When an O atom (bonded to 1 In, 1 Ga and 1 Zn at 1.84 to 2.07 Å) in InGaZnO4 in a low-density amorphous state at 5.53 g/cm³ (quenched structure 2, no defects) is calculated with r2SCAN with semicore states (remark: such values missed their lab check; a learned potential made the glass), the quadrupole coupling C_Q of ¹⁷O is 4.23 MHz.